First-principles data

ZrV2Pd9 [R-3m, #166]; r²SCAN; Vzz at the Zr nucleus -2.79 ×10²¹ V/m²; quadrupole asymmetry parameter for zirconium 0.00; modulus of the zirconium nuclear quadrupole coupling e²Qq/h 11.9 MHz; highest nuclear quadrupole resonance frequency of zirconium 3.57 MHz; Vzz at the V nucleus 0.13 ×10²¹ V/m²; quadrupole asymmetry parameter for vanadium 0.00
TlDySe2 [R-3m, #166]; r2SCAN+rVV10 shifted to the HSE06 gap; long-wavelength refractive index 2.76; electronic contribution to the dielectric constant 7.60; optical constant n at 589 nm 3.03; optical birefringence (λ → ∞) 0.098; birefringence at 589 nm 0.129; photon energy at which the direct absorption coefficient reaches 1 μm⁻¹ 2.79 eV
CeAg3F8 [R-3m, #166]; r²SCAN; magnetic moment 0.1 μ_B/atom
Y4Sb2AsTe [P2/m, #10]; r2SCAN+rVV10; real part of the dielectric function at 633 nm 9.3; ε2 at 633 nm 7.9